Simulation summary

1. Sr24Hf5ZrO36 in P-3: HSE06 computed fundamental gap including spin–orbit effects 5.26 eV
2. Ag$_{7}$LiNb$_{4}$O$_{24}$Ta$_{4}$ in No. 107: HSE06 computed fundamental gap including spin–orbit effects 2.87 eV, D$_{calc}$ 7.48 g/cm³, decomposition energy (negative if stable) 45 meV atom⁻¹